- AlCp adsorbed on Al-terminated Al3Ti(110): detailed balance with unit sticking on RPBE//rev-vdW-DF2 (remark: the same calculation in rev-vdW-DF2 missed its lab check on binding energies) log10 of the rate constant for desorption in s⁻¹ at 200 °C 3.1, log10 of the rate constant for desorption in s⁻¹ at 300 °C 5.3, log10 of the rate constant for desorption in s⁻¹ at 400 °C 6.8
- I2 on Si-terminated hexagonal MoSi2(10-11): detailed balance with unit sticking on optB88-vdW//rev-vdW-DF2 (remark: the same calculation in rev-vdW-DF2 missed its lab check on binding energies; some starts fell apart, so it may be short-lived) log10 of the rate constant for desorption in s⁻¹ at 200 °C 5.5, log10 of the rate constant for desorption in s⁻¹ at 300 °C 7.2, log10 of the rate constant for desorption in s⁻¹ at 400 °C 8.4
- CH3F(ads) on nitrogen-terminated ε-TaN(10-11): detailed balance with unit sticking on RPBE//rev-vdW-DF2 (remark: the same calculation in rev-vdW-DF2 missed its lab check on binding energies) log10 of the rate constant for desorption in s⁻¹ at 200 °C 12.9, log10 of the rate constant for desorption in s⁻¹ at 300 °C 13.2, log10 of the rate constant for desorption in s⁻¹ at 400 °C 13.4
- EtCpH adsorbed on the Ir(111) surface, EtCpH: 1-ethylcyclopentadiene: detailed balance with unit sticking on r²SCAN+rVV10//rev-vdW-DF2 (remark: the same calculation in rev-vdW-DF2 missed its lab check on binding energies) log10 of the rate constant for desorption in s⁻¹ at 200 °C -12.1, log10 of the rate constant for desorption in s⁻¹ at 300 °C -6.6, log10 of the rate constant for desorption in s⁻¹ at 400 °C -2.8
- MoCl4* on Mo(111): detailed balance with unit sticking on r²SCAN+rVV10//rev-vdW-DF2 (remark: the same calculation in rev-vdW-DF2 missed its lab check on binding energies; some starts fell apart, so it may be short-lived) log10 of the rate constant for desorption in s⁻¹ at 200 °C -43.1, log10 of the rate constant for desorption in s⁻¹ at 300 °C -32.5, log10 of the rate constant for desorption in s⁻¹ at 400 °C -25.1
- BCl3 adsorbed on Cu(111): detailed balance with unit sticking on r²SCAN+rVV10//rev-vdW-DF2 (remark: the same calculation in rev-vdW-DF2 missed its lab check on binding energies) log10 of the rate constant for desorption in s⁻¹ at 200 °C 7.8, log10 of the rate constant for desorption in s⁻¹ at 300 °C 9.2, log10 of the rate constant for desorption in s⁻¹ at 400 °C 10.1
- SiHF3 adsorbed on Rh(111): detailed balance with unit sticking on r²SCAN+rVV10//rev-vdW-DF2 (remark: the same calculation in rev-vdW-DF2 missed its lab check on binding energies; some starts fell apart, so it may be short-lived; the slab's lower magnetic state isn't used) log10 of the rate constant for desorption in s⁻¹ at 200 °C 11.9, log10 of the rate constant for desorption in s⁻¹ at 300 °C 12.4, log10 of the rate constant for desorption in s⁻¹ at 400 °C 12.7
- HMe-amd adsorbed on Ni(111), HMe-amd: N,N'-dimethylacetamidine: detailed balance with unit sticking on optB88-vdW//rev-vdW-DF2 (remark: the same calculation in rev-vdW-DF2 missed its lab check on binding energies) log10 of the rate constant for desorption in s⁻¹ at 200 °C 3.0, log10 of the rate constant for desorption in s⁻¹ at 300 °C 5.9, log10 of the rate constant for desorption in s⁻¹ at 400 °C 7.9
- CH3CH2I* on Ru(0001): detailed balance with unit sticking on RPBE//rev-vdW-DF2 (remark: the same calculation in rev-vdW-DF2 missed its lab check on binding energies) log10 of the rate constant for desorption in s⁻¹ at 200 °C 12.0, log10 of the rate constant for desorption in s⁻¹ at 300 °C 12.7, log10 of the rate constant for desorption in s⁻¹ at 400 °C 13.1
- TiI3 adsorbed on Al-terminated γ-TiAl(110): detailed balance with unit sticking on r²SCAN+rVV10//rev-vdW-DF2 (remark: the same calculation in rev-vdW-DF2 missed its lab check on binding energies; the slab's lower magnetic state isn't used) log10 of the rate constant for desorption in s⁻¹ at 200 °C -13.2, log10 of the rate constant for desorption in s⁻¹ at 300 °C -7.8, log10 of the rate constant for desorption in s⁻¹ at 400 °C -4.0
- CH3I adsorbate on the Al/Rh-terminated RhAl(110) facet: detailed balance with unit sticking on RPBE//rev-vdW-DF2 (remark: the same calculation in rev-vdW-DF2 missed its lab check on binding energies) log10 of the rate constant for desorption in s⁻¹ at 200 °C 12.9, log10 of the rate constant for desorption in s⁻¹ at 300 °C 13.2, log10 of the rate constant for desorption in s⁻¹ at 400 °C 13.4
- Al(iPr-amd)(C2H5)2/CoAl(110) (Al/Co termination), iPr-amd: N,N'-diisopropylacetamidinate: detailed balance with unit sticking on optB88-vdW//rev-vdW-DF2 (remark: the same calculation in rev-vdW-DF2 missed its lab check on binding energies; some starts fell apart, so it may be short-lived) log10 of the rate constant for desorption in s⁻¹ at 200 °C 5.8, log10 of the rate constant for desorption in s⁻¹ at 300 °C 8.5, log10 of the rate constant for desorption in s⁻¹ at 400 °C 10.4